When the reaction Hf(NMe2)4 → Hf(NMe2)3* + NMe2* (Hf(NMe2)4 = tetrakis(dimethylamido)hafnium) on clean W(110) (1.13 nm² periodic slab model) is calculated with optB88-vdW//r2SCAN+rVV10 (remark: r2SCAN+rVV10 missed its lab check on barriers; a higher saddle may lie on the way), the barrier height measured from the adsorbed state is 0.40 eV and the ΔE_TS (vs. separated reactants) is -2.96 eV. When the reaction AsH2C(CH3)3(g) → AsHC(CH3)3* + H* (dissociative adsorption) at facing atoms of two dimer rows (bare Si and bare Si) on bare Si(001)-2×1 (computational cell spanning 2.36 nm^2) is calculated with r2SCAN+rVV10 (remark: this method missed its lab check on barriers; a state with two lone dangling bonds may have a lower, spin-polarized form; no saddle was found; the barrier from the intact adsorbed state is unknown), the activation barrier (from the start of the path) is 0.00 eV. We ran HSE06-D3(BJ)//r2SCAN+rVV10 on the reaction N-H* + HfCp(NMe2)3 → N-Hf(NMe2)3* + CpH (first ligand exchange) on (0001) surface of β-Si₃N₄ covered by 6.0 NH₂ and 6.0 NH per nm² (1.50 nm² simulation cell) (remark: r2SCAN+rVV10 missed its lab check on barriers; a higher saddle may lie on the way) and found that its ΔE‡ (from the adsorbed state) is 2.06 eV, its relative energy of the transition state (zero = separated reactants) is 1.21 eV, its reverse barrier height with respect to the products in their adsorbed state is 1.47 eV and its overall kinetic barrier for reaction and desorption (largest cumulative climb between any state and a later one) is 2.06 eV. When the reaction O-Hf(C5H5)(NMe2)2* + NH3 → O-Hf(C5H5)(NH2)(NMe2)* + HNMe2 (co-reactant's ligand exchange; following O-H* + HfCp(NMe2)3 → O-Hf(C5H5)(NMe2)2* + HNMe2; the grafted Hf is bonded to one O of the surface) on α-cristobalite SiO2(101) with 4.9 single silanols per nm² (1.63 nm² cell) is calculated with r2SCAN+rVV10 (remark: this method missed its lab check on barriers; a higher saddle may lie on the way; a lower path may exist), the ΔE‡ (from the adsorbed state) is 1.15 eV and the relative energy of the transition state (zero = separated reactants) is 0.41 eV. We ran HSE06-D3(BJ)//r2SCAN+rVV10 on the ligand transfer F* + Hhfac → hfac* + HF, which hands hfac to the added Hf atom (originally bonded to 6 F) on HfF₄(100) surface with one added formula unit of HfF₄ (in-plane supercell area: 1.52 nm2) (remark: r2SCAN+rVV10 missed its lab check on barriers; a lower path may exist) and found that its barrier height measured from the adsorbed state is 0.80 eV, its apparent activation barrier relative to the separated reactants is -0.31 eV and its energy barrier of the back reaction from the adsorbed products is 0.19 eV. When the reaction SiMe3(NMe2) → SiMe3* + NMe2* (dissociative adsorption) on bare monoclinic HfO2(-111) (1.31 nm² cell) is calculated with rev-vdW-DF2//r2SCAN+rVV10 (remark: r2SCAN+rVV10 missed its lab check on barriers), the ΔE‡ (from the adsorbed state) is 0.51 eV, the relative energy of the transition state (zero = separated reactants) is -0.63 eV, the backward reaction barrier is 0.51 eV and the overall barrier height, largest energy difference between any state and a later, higher one is 0.51 eV. We ran r2SCAN+rVV10 on the reaction Zn (adatom) + Al (top layer) → Zn (top layer) + Al (adatom) (an adatom's exchange into the top layer) on bare AlN(101̄0) (1.23 nm² simulation cell) (remark: not checked against measurements) and found that its E_a is 2.25 eV and its backward reaction barrier is 0.69 eV. When the reaction Cl* + H* → HCl(g) (recombinative desorption) at the two atoms of one dimer (Ge-Cl and Ge-H) on otherwise H-covered Si(001)-2×1, with its top two layers of Ge (2.36 nm² cell) is calculated with HSE06-D3(BJ)//r2SCAN+rVV10 with a ωB97M-V cluster correction (remark: r2SCAN+rVV10 missed its lab check on barriers), the E_a is 2.01 eV, the reverse barrier height with respect to the products in their adsorbed state is 0.17 eV and the overall kinetic barrier for reaction and desorption (largest cumulative climb between any state and a later one) is 2.16 eV. When the reaction Mo(MeCp)(CO)2(NO) → Mo(MeCp)(CO)(NO)* + CO (Mo(MeCp)(CO)2(NO) = dicarbonyl(methylcyclopentadienyl)(nitrosyl)molybdenum) on hydroxylated m-ZrO₂(1̄11) slab carrying 4.5 bridging OH per nm² (1.33 nm² periodic slab model) is calculated with HSE06-D3(BJ)//r2SCAN+rVV10 (remark: r2SCAN+rVV10 missed its lab check on barriers; a lower path may exist), the barrier height measured from the adsorbed state is 1.00 eV and the ΔE_TS (vs. separated reactants) is -0.22 eV. We ran RPBE//r2SCAN+rVV10 on the reaction Ge2H6(g) → Ge2H5* + H* (dissociative adsorption) at two bonded surface atoms (bare Ge and bare Ge) on hydrogen-passivated germanium (110) surface outside the reaction site (1.36 nm² simulation cell) (remark: r2SCAN+rVV10 missed its lab check on barriers) and found that its ΔE‡ (from the adsorbed state) is 0.76 eV, its relative energy of the transition state (zero = separated reactants) is 0.97 eV, its backward reaction barrier is 1.79 eV and its overall barrier height, largest energy difference between any state and a later, higher one is 0.97 eV. When the reaction benzotriazole → C6H4N3* + H* (by N-H scission) on clean Mo(110) (1.12 nm² periodic slab model) is calculated with optB88-vdW//r2SCAN+rVV10 (remark: r2SCAN+rVV10 missed its lab check on barriers), the barrier height measured from the adsorbed state is 0.96 eV and the ΔE_TS (vs. separated reactants) is -2.53 eV. When the reaction [C5H7O2]* + Mo(NtBu)2(NMe2)2 → NMe2* + [C5H7O2]Mo(NtBu)2(NMe2)* (Mo(NtBu)2(NMe2)2 = bis(tert-butylimido)bis(dimethylamido)molybdenum) at a full inhibitor layer of acetylacetone (enol) (bound by Hacac + OH* → C5H7O2* + H2O; 3.6 per nm²), less one molecule per cell, on amorphous Al2O3 with 7.2 OH per nm² (1.11 nm² cell) is calculated with r2SCAN+rVV10 (remark: not checked against measurements; a lower path may exist; crowded by its periodic images; one patch of a glass that a learned potential made; the slab has a lower form), the barrier height measured from the adsorbed state is 2.73 eV. We ran r2SCAN+rVV10 on the reaction aniline → NHPh* + H* (dissociative adsorption) on clean Cu(111) (0.88 nm² simulation cell) (remark: this method missed its lab check on barriers) and found that its ΔE‡ (from the adsorbed state) is 1.25 eV, its relative energy of the transition state (zero = separated reactants) is 0.07 eV, its backward reaction barrier is 0.69 eV and its overall barrier height, largest energy difference between any state and a later, higher one is 1.25 eV. When the reaction Si-N + H2O → Si-OH + H-N of one molecule with one Si-N bond in glassy Si₄O₅N₂ (one typical 1.73 Å Si–N bond, bonded neighbours: 2 O and 2 N for the target Si, 3 Si for the outgoing N, whose back-bonds lie at 107° and 129° to the bond) is calculated with rev-vdW-DF2 on r2SCAN+rVV10 geometries (remark: barely checked against measurements; a learned potential made the glass; other bonds change too; probably about 0.2 eV too low, to judge by coupled cluster on molecules; includes the molecule's move from another atom, where it may react more easily; the attacked bond doesn't fully break), the activation energy E_a from the lowest-energy pre-reaction state at the bond is 1.89 eV. When the reaction Si2H6(g) → SiH3* + SiH3* (dissociative adsorption) at the two atoms of one dimer (bare Si and bare Si) on Si(001) 2×1 surface, H-terminated away from the reaction site, with one Ga atom immediately beneath the site (2.36 nm² simulation cell) is calculated with r2SCAN+rVV10 (remark: this method missed its lab check on barriers), the ΔE‡ (from the adsorbed state) is 0.49 eV, the relative energy of the transition state (zero = separated reactants) is 0.04 eV, the backward reaction barrier is 1.96 eV and the overall barrier height, largest energy difference between any state and a later, higher one is 0.49 eV. We ran HSE06-D3(BJ)//r2SCAN+rVV10 on the etch step *Ge + *OH + HF(g) → *Ge-F + H2O(g) (HF turning OH into H2O; once the site has reacted with 1 HF) on bare rutile GeO2(110) (1.07 nm² cell) (remark: not checked against measurements; sensitive to the slab's thickness) and found that its barrier height measured from the adsorbed state is 0.13 eV, its apparent activation barrier relative to the separated reactants is -0.38 eV and its energy barrier of the back reaction from the adsorbed products is 0.12 eV. We ran r2SCAN on r2SCAN+rVV10 geometries on the reaction B-N + HF → B-F + H-N of one molecule with one B-N bond in amorphous sp²-bonded BN (at one 1.46 Å bond picked for a low transition state, with the attacked B bonded to 3 N, and the leaving N to 3 B at angles of 95° and 139° to the bond) (remark: barely checked against measurements; the glass is a bond-switching model; probably about 0.2 eV too low, to judge by coupled cluster on molecules; the highest of 2 saddles; next to no barrier is left with zero-point energy) and found that its activation energy E_a from the lowest-energy pre-reaction state at the bond is 0.04 eV. We ran rev-vdW-DF2//r2SCAN+rVV10 on the reaction C2H2(g) → C2H2* (addition to dangling bonds; one C atom bonds to each site) at an atom of a step's edge and a top atom bonded to it (bare C and bare Si) on H-covered 4H-SiC(0001) with bilayer steps, apart from the reacting sites (2.62 nm² simulation cell) (remark: r2SCAN+rVV10 missed its lab check on barriers) and found that its ΔE‡ (from the adsorbed state) is 0.05 eV, its relative energy of the transition state (zero = separated reactants) is -0.49 eV and its backward reaction barrier is 2.37 eV. When the reaction H* + H* → H2(g) (recombinative desorption) at neighbouring atoms of two dimers in one row (Si-H and Si-H) on H-covered Si₀.₇₅Ge₀.₂₅(001)-2×1 (2.41 nm² simulation cell) is calculated with rev-vdW-DF2//r2SCAN+rVV10 (remark: r2SCAN+rVV10 missed its lab check on barriers; one random arrangement of the alloy), the E_a is 2.09 eV, the reverse barrier height with respect to the products in their adsorbed state is -0.08 eV and the overall kinetic barrier for reaction and desorption (largest cumulative climb between any state and a later one) is 2.25 eV. When the reaction WCl5 → WCl3* + Cl* + Cl* (in which further bonds part too) on clean Ru(0001) (1.01 nm² periodic slab model) is calculated with rev-vdW-DF2//r2SCAN+rVV10 (remark: r2SCAN+rVV10 missed its lab check on barriers), the barrier height measured from the adsorbed state is 0.17 eV and the ΔE_TS (vs. separated reactants) is -4.56 eV.